How well do first-principles methods describe NpSi2 (I41/amd)?

Density: calculated: r2SCAN 8.55 g/cm³; PBEsol 9.22 g/cm³ | expt.: 9.03 g/cm³ (tetragonal, C_c (ThSi2 type), calculated from lattice constants, X-ray); 9.08 g/cm³ (X-ray); 9.027 g/cm³ (X-ray)